Calculated properties

the splitting of surface-bound SiI₂CH₃ into surface-bound CH₃ and SiI₂ on the Si-terminated (210) face of HfSi (b shortest, a longest) was studied in RPBE//rev-vdW-DF2 (remark: not checked against measurements), where its surface reaction energy ΔE, each adsorbate in its own cell equals 0.86 eV.
Within HSE06//r2SCAN+rVV10, rutile SnO₂(110) hydroxylated with 4.7 terminal + 4.7 bridging OH nm⁻², with 2.3 OH nm⁻² exchanged for Br (simulation cell with a 1.29 nm² cross-section parallel to the surface) (remark: sensitive to the slab's thickness) is found to have a vacuum potential energy step change from the unmodified surface, relative to the deep-slab potential of 0.47 eV.
the reaction HfHCpCl* → HfCpCl* + H* on Hf/N-terminated HfN(100) was studied in rev-vdW-DF2, where its length of the breaking Hf-H bond in the transition state equals 3.34 Å, its ν‡ (magnitude of the imaginary frequency, fixed slab) equals 356 cm^-1, its net Bader charge of the adsorbate at the transition state equals -0.66 e and its ZPE correction to the forward barrier equals -0.07 eV.
cadmium-doped wurtzite ZnS (8.33% of cation sites) (unstressed single-domain crystal, disorder represented by a single Zn₄₄Cd₄S₄₈ quasirandom cell) was studied in LDA (remark: not checked against measurements), where its piezoelectric coefficient d33 equals 2.4 pm/V, its piezoelectric coefficient d31 equals -1.5 pm/V, its piezoelectric coefficient d15 equals -4.1 pm/V and its d33,f piezo coefficient of a clamped thin film (c-axis direction) equals 1.41 pm/V.
An O atom (bonded to 2 Ga and 1 Zn; 3.63 Å from the defect) at an O vacancy holding one H (charge +1; as H on metal; the missing O was bonded to 2 Ga and 1 Zn; nearest metals Ga at 1.8 Å, Zn at 2.0 Å, Ga at 2.8 Å, Zn at 3.3 Å and Ga at 3.5 Å) in In-Ga-Zn oxide (amorphous, 1:3:2 metal atomic ratio) was studied in LAK on r2SCAN geometries (remark: such values missed their lab check; a learned potential made the glass; includes a lasting rearrangement of the glass), where its oxygen-17 quadrupolar coupling C_Q equals 5.42 MHz.
the Pt(111)/wz-Al₀.₆₇Sc₀.₃₃N(0001)/Pt(111) heterostructure under short-circuit conditions (8 cation planes thick, ordered alloy with zigzag chains of the rarer cation, fcc Pt strained to fit the film, abrupt single-domain model, with 1 N removed and 1 O added for each outermost cation at its top interface, polarized toward the top interface) was studied in TASK on r2SCAN+rVV10 geometries (remark: not checked against measurements; a band edge is near the Fermi level in r2SCAN+rVV10, so carriers may spill into the film), where its out-of-plane electric field Ez inside the film (negative if antiparallel to P) equals -10.9 MV/cm.
Within PBEsol ΔSCF on r2SCAN+rVV10 geometries, a C atom (in C4H11N2, which has no bond to the surface; bonded to 3 H and N; one of 2 alike) of reacted N,N'-dimethylacetamidine (turned into C4H11N2 (with H from the slab, with no bond to the surface)) on (101) face of alpha-cristobalite SiO₂ carrying 4.9 hydroxyls per square nanometre as single silanols (coverage 0.61 × 10¹⁴ cm⁻²) (remark: not checked against measurements; other products may be lower) is found to have a core-level C 1s binding-energy shift (relative to C bonded to 3 H and N in gaseous HMe-amd, a mean over 2 such atoms) of 0.80 eV.
Within r2SCAN molecular dynamics, one impact of a neutral 15 eV Ar atom on initially clean Si(100)-p(2×2) buckled-dimer surface with F at a coverage of 13.5 × 10¹⁴ cm⁻² (θi = 0°, aimed at a spot 0.1 Å from the highest-lying Si atom, trajectory line 1.30 Å from F lying 0.8 Å above the top and 1.50 Å from F lying 0.6 Å above the top, T = 0 K, evaluated at the force maximum on the projectile) (remark: one trajectory, not a mean) is found to have a force acting on the projectile of 21.9 eV/Å, a projectile–nearest Si distance of 1.72 Å and a projectile depth below the topmost host atom (negative if above) of -1.63 Å.
Within r2SCAN with half a core hole, an O atom (neighbours Ga at 1.82 Å (which has 4 O), Ga at 1.93 Å (4 O), In at 2.08 Å (5 O); 2.7 Å from the defect) at an O vacancy (charge +2; the missing O was bonded to 2 In and 1 Ga; nearest metals In at 2.0 Å, In at 2.4 Å, Ga at 2.6 Å, Ga at 3.0 Å and Ga at 3.4 Å) in In-Ga-Zn oxide (amorphous, 3:2:1 metal atomic ratio) (1 eV smearing, energy calibration from the experimental ZnO peak position) (remark: not checked against measurements; a learned potential made the glass) is found to have an oxygen K-edge photoabsorption cross section at peak 1 of 2 of 1.07 Mb and an O K-edge XAS peak cross-section (peak 2 of 2) of 1.25 Mb.
Within HSE06, the point defect Mn_La in hexagonal La₂O₃ [P-3m1, No. 164] (charge 0, spin 2, about C1 symmetry, nucleus: Mn with 4 O at 1.89 to 1.93 Å, part of the defect and with the most spin) (remark: transition-metal guests' couplings missed their lab check; the orbital term is left out, and may be large) is found to have a ⁵⁵Mn isotropic hyperfine coupling constant of 2.03 MHz and an axial hyperfine constant b(⁵⁵Mn) (A∥ = A_iso + 2b) of 24.1 MHz.
Within PBEsol on r2SCAN geometries, an O vacancy (1.9 Å into the amorphous Ta2O5 from the electrode's outer plane; nearest its centre are O at 1.8 Å, Ti at 2.2 Å and Ta at 2.4 Å) in a stack of TiN(001)/a-Ta₂O₅/TiN(001) stack with 5.2 extra O atoms per nm² (remark: atoms' shifts narrowly missed their lab check; one small model of the interface; a lower structure may be missing) is found to have an initial-state O 1s binding energy shift due to the defect, for a single atom 3.5 Å from the defect centre of 0.04 eV, an initial-state N 1s binding energy shift due to the defect, for a single atom 3.5 Å from the defect centre of 0.17 eV, an initial-state Ta 4f binding energy shift due to the defect, for a single atom 3.6 Å from the defect centre of 0.28 eV, an initial-state O 1s binding energy shift due to the defect, for a single atom 3.7 Å from the defect centre of 0.02 eV and an initial-state Ti 2p binding energy shift due to the defect, for a single atom 3.8 Å from the defect centre of 0.26 eV.
A Zr atom (bonded to 3 N at 2.21 to 2.26 Å and 1 O at 2.35 Å; 0.2 Å from the defect's centre; in the electrode's outer plane that the polarization points towards) at a Ti vacancy (in the electrode's outer plane that the polarization points towards) in a stack of TiN(111)/o-Hf₀.₅Zr₀.₅O₂/TiN(111) capacitor was studied in r2SCAN ΔSCF (remark: atoms' shifts narrowly missed their lab check; one small model of the interface; atoms move off their sites; the stack's own moments are left out; the oxide's binding energies are probably too high), where its ΔBE (Zr 3d, Fermi-referenced solid minus vacuum-referenced ZrF₄ gas) equals -11.65 eV.